Simulation summary

When a neutral Cu self-interstitial in intermetallic Mg14CuAl in P-6m2, #187 (supercell size: 48 atoms) is calculated with DFT (LDA) (remark: doubtful), the mean density of states in a window of roughly ±0.4 eV centred on EF is 0.355 states/eV per atom.
We ran r²SCAN+rVV10 on intermetallic CoPt2Ni3 in Cm, #8 and found that its net magnetic moment μ is 0.8 Bohr magnetons per atom.